First-principles data

Li2P2S6 (C2/m, no. 12), element: Li; r2SCAN, harmonic; min. optical phonon freq. at Γ (DFT-r2SCAN, neg. if imag.): 30 cm^-1; highest Γ-point phonon frequency without LO-TO splitting (r2SCAN): 643 cm^-1; lowest cell-doubling phonon frequency (r2SCAN, negative if imaginary): -15 cm^-1; ω_max (r2SCAN): 671 cm^-1
Co3Be4As (R-3m, no. 166); DFT-r2SCAN; average volume per atom: 9.4 Å3/atom
Si2H5Cl3 (P-1); r2SCAN+D4; net magnetization: 0.00 μB per atom
Tb3W2B10 (P6/mmm, no. 191); DFT-PBE; calculated density: 10.02 g/cm³; energy above the convex hull of competing phases: 111 meV per atom; electronic DOS g(EF): 0.22 per eV per atom
Li2Cu2O3 (Immm, no. 71), transition: Néel; r2SCAN linear response; Curie-Weiss temperature from linear response: -328 K
KFe2As2 (I4/mmm, no. 139); DFT-PBE; average volume per atom: 20.8 Å3/atom
Ca3Ti4F22 (P-4, no. 81); a learned potential, on a structure that the potential relaxed and DFT didn't; equilibrium volume V0 from ML force field relaxation only (no DFT relaxation): 16.95 Å3/atom; E_f (MLIP energy and geometry, not DFT-relaxed): -3.621 eV per atom; energy relative to competing phases from a machine-learning potential, on a geometry optimized with the potential but not with DFT: 134 meV per atom
rock-salt TlBr (Fm-3m); r2SCAN+rVV10; modulus of rigidity (G): 7 GPa; elastic modulus: 18 GPa; vs experimental value: TlBr (Pm-3m): shear modulus = 8.8 GPa, Young's modulus = 23 GPa
LiLu2CuTe4 (P3m1, no. 156); r2SCAN+rVV10; average volume per atom: 27.1 Å3/atom
Na2Ta3W6H10 (I4/mmm, no. 139); DFT-r2SCAN; net magnetization: 0.00 μB per atom
NaAgS (Fddd); r2SCAN+rVV10; ΔHf: -0.72 eV per atom
BaAs2P (C2/m, no. 12); DFT-HSE06; calculated energy gap: 0.91 eV